Simulation summary

Q: What does optB88-vdW//rev-vdW-DF2 give for CH2CHCH adsorbed on Si/Ti-terminated C54-TiSi2(131) (axes a < b < c) (remark: the same calculation in rev-vdW-DF2 missed its lab check)?
A: The reaction energy of formation from gaseous CH4 and gaseous H2 is 2.01 eV.

Q: What does r²SCAN on r²SCAN+rVV10 geometries give for a Cl atom (in a molecule with no bond to the surface; bonded to Hf) of intact adsorbed HfCp2Cl2 on amorphous SiO2 bearing 4.1 OH groups per square nanometer (0.69 nm⁻² coverage) (remark: one small patch, and a learned potential made the glass; the surface is metastable, as it has a lower form)?
A: The Bader atomic charge q(Cl) in the electronic ground state is -0.65 e, the Bader charge on core-ionised Cl, counting the hole's positive charge is 0.06 e and the change in adsorbate Bader electron population from the ground state to the core-hole state (overestimates electron transfer) is 0.04.

Q: What does PBEsol ΔSCF on r²SCAN+rVV10 geometries give for a C atom (bonded to 3 H and N; one of 3 alike) of intact adsorbed NMe3 on adsorbate-free Cu (111) facet (1.14 nm⁻² coverage) (remark: not checked against measurements)?
A: The core-level C 1s binding-energy shift (relative to C bonded to 3 H and N in gaseous NMe3, after adding the adsorbate-free surface's work function) is -0.78 eV.

Task: estimate the r²SCAN result for cleavage through a sheet of La on Al sites in the (111) plane of Al (Fm-3m) (3.63 La per nm² or 1 per 4 primitive cells of the plane, neutral cell, cut between atomic planes 2.30 Å apart, with La on the relaxed surface after cleaving).
Answer: vacuum work function (of the face with La) 1.71 eV

Q: What does HSE06-D3(BJ)//r²SCAN+rVV10 give for the etch step (*N)2SiF2 + H2(g) → (*N)SiHF2 + *NH (H2 breaking the Si-N back bond; once the site has reacted with 1 HF; the site also has a dative bond to *NH2) on β-Si3N4(0001) with 6.0 NH2 and 6.0 NH per nm² (1.50 nm² cell) (remark: not checked against measurements; other bonds change too)?
A: The reaction energy relative to the separated reactants is 0.02 eV and the reaction energy from the separated reactants to the product, at the best site found is -0.01 eV.

Q: What does r²SCAN-D4//ωB97X-D3(BJ) give for the gas-phase ion-pair formation e⁻ + c-C3H6 → C3H5⁺ (SMILES [CH]1CC1) (rearranged) + H⁻ + e⁻ (parent molecule: cyclopropane) (remark: not checked against measurements)?
A: The thermodynamic threshold energy at 0 K is 10.75 eV.

Q: What does B2GP-PLYP-D3(BJ)//ωB97X-D3(BJ) give for the gas-phase dissociative electron attachment e⁻ + HfMeCl2 → HfCl2⁻ + CH3 (remark: not checked against measurements)?
A: The thermodynamic threshold energy at 0 K is 1.76 eV.

Q: What does r²SCAN give for interstitial H near the interface of Si3N4 on the polar faces of GaN (2.5 Å into the amorphous Si3N4 from interface 2, the N face, (000-1), of GaN against Si3N4, bonded to 1 N at charge +1, bonded to 1 Si at charge -1, Fermi level at the VBM of GaN, against H2 molecules) (remark: one site in one model; its depth differs with its charge; not checked against measurements)?
A: The defect formation energy in charge state -1 is 2.56 eV.

Q: What does ωB97M-V//PBE0-D3(BJ) give for gaseous [FeI2]2 (remark: spin-contaminated; a ground state's spin is unsure)?
A: The multiplicity of the most stable spin state is 1.

Q: What does transition-state theory on rev-vdW-DF2//r²SCAN+rVV10 give for MoO2Cl2 adsorbed on a full inhibitor layer of aniline (bound by aniline → aniline*; 1.8 per nm²), less one molecule per cell, on bare Pt(111) (1.67 nm² cell) (remark: not checked against measurements; with estimated vibrations)?
A: The activation energy for molecular desorption from the Arrhenius equation at 400 °C is 1.56 eV, the log10(k_des/s⁻¹) for molecular desorption at 250 °C is 2.4, the log10(k_des/s⁻¹) for molecular desorption at 400 °C is 5.7 and the log10(k_des/s⁻¹) for molecular desorption at 550 °C is 7.8.

Task: estimate the scalar-relativistic PBE0 result for an isolated neutral Cl–Re atom pair (lowest electronic state found, relative to the separated-atom limit) (remark: not checked against measurements).
Answer: interatomic potential energy U(r) at r = 0.7 Å 565.7 eV, interatomic potential energy U(r) at r = 0.8 Å 343.6 eV and interatomic potential energy U(r) at r = 0.9 Å 210.8 eV

Q: What does LAK on r²SCAN geometries give for an O atom (of a hydroxyl; neighbours Zn at 1.98 Å (which has 4 O), Zn at 2.03 Å (4 O), In at 2.31 Å (4 O); H at 1.000 Å; 1.0 Å from the defect) at interstitial H (charge -1; as a hydroxyl; nearest metals Zn at 2.5 Å, Ga at 2.6 Å, Zn at 2.6 Å, Ga at 2.8 Å and In at 2.8 Å) in InGaZnO4 quenched into the amorphous state at 270 K ps⁻¹ (remark: such values missed their lab check; a learned potential made the glass; it may ionize in a larger cell; metals trap two of the electrons, and in HSE06 such forms are almost never as stable as charge +1)?
A: The ¹⁷O NMR quadrupolar coupling parameter C_Q is -4.25 MHz and the η_Q is 0.74.

Task: estimate the DD-PBE0 on HSE06 geometries result for a vacancy of N next to interstitial H in wurtzite AlN (P63mc) (charge -1, spin 1/2, about C1 symmetry).
Answer: combined contribution of all aluminum atoms to the net spin magnetisation 0.69 electrons, combined contribution of all hydrogen atoms to the net spin magnetisation 0.04 electrons and combined contribution of all nitrogen atoms to the net spin magnetisation 0.28 electrons

Task: estimate the BEEF-vdW on rev-vdW-DF2 geometries result for an ordered monolayer of the carboxylic acid C3H6O2 (R-COOH → RCOO* + ½ H2, R = ethyl) on W(110) (clean surface) (remark: this kind of calculation missed its lab check; at one density or more, a carboxylate has bent over, and binds through its carbon too).
Answer: grafting density σ with minimum energy per molecule (σ = 3.54, 4.04 or 4.72) 4.72 molecules/nm²

Q: What does RPBE on r²SCAN geometries give for random-alloy hcp Ru0.917Mo0.083 with its (0001) plane slipped by half of 1/3[1-100] (without solute segregation) (remark: not checked against measurements)?
A: The GSFE is 830 mJ/m².

Q: What does r²SCAN give for oxygen interstitial migration in AlRu (Pm-3m) (rate-limiting transition state for 3D diffusion, O with 3 Al and 2 Ru neighbors)?
A: The lower vibrational energy ħω of O perpendicular to the migration path (host atoms fixed) is 60 meV and the higher O vibrational frequency ħω normal to the jump path in a rigid host lattice is 74 meV.